Computed values

Within r²SCAN+rVV10, the etch step (*O)3Si(OH) + HF(g) → (*O)2SiF(OH) + *OH (HF breaking the Si-O back bond) on a-SiO₂ with a free-OH surface coverage of 1.4 groups/nm² (Si site, reactant r(Si-O) = 1.62, 1.63, 1.65, 1.66 Å, rupture of the 1.66 Å bond, A_cell = 1.45 nm²) (remark: this method missed its lab check on barriers; one patch of a glass that a learned potential made; one site of one small amorphous model; the surface is metastable, as it has a lower form) is found to have an activation energy Ea with respect to the adsorbed reactant state of 0.74 eV.